optPBE-vdW predicts that the (100) surface plane of silver thioarsenate (Ag3AsS4) in No. 121 (14.1 Å thick film) has an electron affinity of 5.16 eV.
r2SCAN predicts that P substituting for S in a sheet of NbS2H (1 in 18) (remark: doubtful) has an electron affinity of 6.34 eV.